Computed values

Mo3NbS6Se2 (Pm) was studied in HSE06+D3(BJ), where its D(E) averaged from about 0.4 eV below to about 0.4 eV above EF equals 0.226 states/eV per atom.